First-principles data

Pb substituting for Bi in Mn2SbBi (P-6m2) (25% Pb) was studied in PBE, where its average DOS within approximately ±0.4 eV of the Fermi level equals 0.563 states/eV per atom, its spin polarization around the Fermi energy equals -6.71 %, its net magnetic moment of the simulation cell (spin only) equals 26.83 Bohr magnetons and its largest local magnetic moment (spin contribution) equals 3.446 Bohr magnetons.
C11b Pd2Hf (biaxially strained by +2.4% in the (001) plane) was studied in PBE, where its average DOS within approximately ±0.4 eV of the Fermi level equals 0.548 states/eV per atom.
A (100)-oriented surface of BaS2 (Cmmm, orthorhombic) (thickness t = 8.6 Å) was studied in LAK, where its EA equals 2.25 eV.
Within PBE, a (110)-oriented surface of Al2CuIr (P4/mmm, tetragonal) (thickness t = 12.6 Å) (remark: doubtful) is found to have an average DOS within approximately ±0.2 eV of the Fermi level of 0.355 states/eV per atom.
Within PBE+D3(BJ), a (100)-oriented surface of AlGa2P3 (I-4m2, tetragonal) (thickness t = 7.7 Å) (remark: doubtful: it includes the strain energy of another functional's geometry) is found to have a surface energy σ of 1.06 J/m^2.
ordered Sn0.5Ge0.5 (Imm2, orthorhombic) was studied in PBEsol, where its average DOS within approximately ±0.4 eV of the Fermi level equals 0.111 states/eV per atom.
Al2Ga3PSb2As2 (Cm, monoclinic) was studied in PBEsol, where its m_h* (harmonic average over directions) equals 0.265 m_e.
Within PBE+D3(BJ), a two-dimensional structure of γ-InSe (thickness of 2 layers) is found to have an avg. NN distance r_NN of 2.660 angstrom, an out-of-plane distance between the outermost atoms of 13.70 angstrom and an average interlayer spacing of 8.318 angstrom.
A (001)-oriented surface of Mo2TiSi6 (C222, orthorhombic) (thickness t = 6.5 Å) was studied in PET-MAD-S 1.6 (machine-learned potential), where its surface energy σ equals 2.05 J/m^2.
A (010)-oriented surface of ZnCdMg2O4 (Amm2, orthorhombic) (thickness t = 8.0 Å) was studied in PBE+D3, where its EA equals 4.78 eV.
A (100)-oriented surface of ordered W0.5Mo0.5Si2 (Cmmm, orthorhombic) (thickness t = 4.6 Å) was studied in MACE-MPA-0 (machine-learned potential), where its surface energy σ equals 1.95 J/m^2.
In the lab, SiO2 (amorphous) shows a mean surface energy of 0.259 J/m² (296 K, heat of solution). The (001) surface of α-cristobalite SiO2 (P41212) (7.1 Å film) was studied in PBE, where its surface energy σ equals 1.90 J/m^2.
Within BLYP, the (10-10) surface of LuS (P63/mmc) (18.8 Å film) is found to have an E_vac − E_F of 3.36 eV.
Within optB88-vdW, a neutral Te-on-Se antisite defect (Te_Se) (site 2 of 3) in ordered GeSe0.5Te0.5 (Cm, monoclinic) (36-atom host supercell, chemical potentials taken from the elemental phases) (remark: doubtful: it includes the strain energy of another functional's geometry) is found to have a formation energy of 0.42 eV.
MoPBr (P6_3mc, hexagonal) was studied in PET-MAD-S 1.6+D3(BJ) (machine-learned potential), where its bulk modulus B_0 equals 54 GPa.
Within r²SCAN, a neutral Ge-on-C antisite in Ge2CO2 (I-4m2) (under -0.5% of biaxial strain in the (001) plane (on the ordered crystal's own axes), 25-atom cell, from the pure elements) (remark: doubtful: it includes the strain energy of another functional's geometry) is found to have a formation energy of 3.50 eV.
Experimentally, undoped In0.5Ga0.5P (CuPt-ordered, R3m) has a band gap of 1.85 eV (298 K, ordered alloy, smallest gap observed). Within PBEsol, a neutral In-on-P antisite defect (In_P) (next to 1 Ga and 3 In) in CuPt-type In0.5Ga0.5P (supercell of 28 atoms) is found to have a calculated largest energy gap near the Fermi level of 0.480 eV and a calculated E_LUMO − E_HOMO of 0.000 eV.
A neutral Te interstitial in LiGaTe2 (P-4m2) (32-atom cell) was studied in PBEsol, where its largest atomic shift in the host crystal equals 1.453 angstrom.
Within HSE06@PBE, a (010)-oriented surface of orthorhombic ZnCl2 (thickness t = 7.8 Å) is found to have an EA of 3.37 eV.
A (001)-oriented surface of TiGeSi (C2/c, monoclinic) (thickness t = 10.7 Å) was studied in PBEsol, where its E_vac − E_F equals 3.94 eV.
The (010) surface of Pt2GeSi (P21/m) (7.3 Å film) was studied in PET-OMat-S (machine-learned potential), where its surface energy σ equals 1.15 J/m^2.
Within r²SCAN, TaScO4 (P2_1, monoclinic) (remark: doubtful: it includes the strain energy of another functional's geometry) is found to have a formation enthalpy of -3.48 eV per atom.
A two-dimensional structure of Fe2AsCl (P4mm, tetragonal) (thickness of 2 layers) was studied in LDA, where its average DOS within approximately ±0.2 eV of the Fermi level equals 0.454 states/eV per atom, its spin polarization around the Fermi energy equals 42.34 % and its largest local magnetic moment (spin contribution) equals 2.505 Bohr magnetons.
YSiGeTaO8 (I-4) was studied in r²SCAN (remark: doubtful: it includes the strain energy of another functional's geometry), where its E_mix (ref. YGe2TaO8 and YSi2TaO8, both I-4) equals -3.152 meV atom⁻¹.
A (11-20)-oriented surface of Sr2F3Cl (R3m, rhombohedral) (thickness t = 4.2 Å) was studied in PBEsol+D3(BJ), where its surface energy σ equals 0.65 J/m^2.
Within PBEsol, a neutral Hf monovacancy (V_Hf) (site 1 of 2) in ordered Hf0.75Zr0.25O2 (I-42m, tetragonal) (supercell of 24 atoms) (remark: doubtful: the cell may not be fully relaxed) is found to have an average outward displacement of the defect's nearest neighbors of 0.191 angstrom and a largest atomic shift in the host crystal of 0.255 angstrom.
A N-for-O substitution (N_O) (next to 1 Si and 2 Ti) in TiSiO4 (Cmmm, orthorhombic) (substituted fraction x = 1/16) was studied in MACE-MPA-0 (machine-learned potential), where its substitution energy E_sub equals 4.45 eV.
The (11-20) surface of NiRu (R-3m) (6.6 Å film) was studied in PBE, where its surface energy σ equals 2.49 J/m^2.
TiPdSi2 (P21/m) was studied in AM05, where its average DOS within approximately ±0.2 eV of the Fermi level equals 0.343 states/eV per atom.
The (100) surface of IrSbS (Pmn21) (5.8 Å film) was studied in LDA, where its E_vac − E_F equals 5.17 eV.
A neutral As-on-Al antisite defect (As_Al) (next to 1 As and 3 P) in ordered AlP0.5As0.5 (P3m1, trigonal) (32-atom host supercell, chemical potentials taken from the elemental phases) was studied in PBEsol (remark: doubtful: it includes the strain energy of another functional's geometry), where its formation energy equals 2.24 eV.
Within PBE+D3(BJ), a two-dimensional structure of GaInSeTe (R3m, rhombohedral) (1 layer thick) is found to have a calculated bandgap of 1.70 eV.